Computed values

SevenNet-l3i5 (machine-learned potential) predicts that Pd1 Pt2 (No. 164) has a lowest optical phonon at the zone centre (negative if imaginary) of 72.34 cm⁻¹.
DFT (PBEsol) gives Ge1 O8 Si2 Sn1 (No. 44) (+2.4% biaxial strain in the (100) plane) a calculated band gap of 2.08 eV.
PET-MAD-S 1.6 (machine-learned potential) predicts that Au1 Br2 K1 (No. 164) (remark: without LO-TO splitting) has a highest zone-center phonon frequency of 147 cm-1.
PET-OMat-S (machine-learned potential) gives cadmium(II) sulfide (No. 225) (on the lattice of MnS) a shear modulus (Hill average) of 41.61 GPa, a Young's modulus (Hill average) of 118.2 GPa, an elastic constant C11 of 474.7 GPa, an elastic constant C12 of 136.6 GPa, an elastic constant C44 of 7.02 GPa and a Poisson's ratio (Hill average) of 0.421. In the lab, unstrained CdS (P63mc) shows a Young's modulus of 45 GPa. In the lab, unstrained CdS (hexagonal, P63mc) shows a shear modulus of 15 GPa (polycrystal, 293 K) and a Poisson's ratio of 0.38 (polycrystal, 293 K).